Simulation summary

The reaction O-Si(OEt)3* + N2H4 → O-Si(OEt)2(NHNH2)* + EtOH (co-reactant's ligand exchange; following O-H* + Si(OEt)4 → O-Si(OEt)3* + EtOH; the grafted Si is bonded to one O of the surface) on hydroxylated α-cristobalite SiO2(101) (single silanols, 4.9 OH/nm²) (1.63 nm² surface cell) was studied in HSE06-D3(BJ)//r²SCAN+rVV10 with a ωB97M-V cluster correction (remark: r2SCAN+rVV10 missed its lab check on barriers; a higher saddle may lie on the way), where its intrinsic activation energy (adsorbed state to transition state) equals 1.51 eV, its ETS relative to the separated reactants equals 0.65 eV, its back-reaction barrier from the surface-bound products equals 0.67 eV and its overall activation energy (maximum energy increase from any state to any later state, including desorption) equals 1.51 eV.